DFT results

substitutional Bi on the Zr site in amorphous Ru50Zr50, site-averaged / PBEsol on r2SCAN geometries (remark: the same calculation in r2SCAN missed its lab check; a learned potential made the glass; only 1 site gave a value; sites were chosen for an easy hop of the host's atom) / Ea(vacancy hop) − Ea(Zr self-hop), from barrier difference minus vacancy binding: -0.38 eV